Simulation summary

BaScSi (P4/nmm, no. 129), (100)-oriented surface, 11.9 Å thick layer; MGGAC; electron work function 2.99 eV
CaPdMnGe2 (I-4m2, no. 119); DFT (PBEsol); heat of formation -0.54 eV atom⁻¹